First-principles data

When a gold-for-silver substitution in Ba$_{2}$AgZn$_{3}$ in Fmmm, No. 69 (sublattice concentration 1/4) is calculated with r2SCAN+SOC, the density of states N(E) averaged over approximately E$_{F}$ ± 0.4 eV is 0.687 states/eV per atom. We ran r2SCAN on Fe3PtNi8 in P2/m and found that its density of states N(E) averaged over approximately E$_{F}$ ± 0.4 eV is 0.630 states/eV per atom, its spin polarization P close to the Fermi level is -56.78 % and its maximum spin magnetic moment on a single atom is 3.192 μB.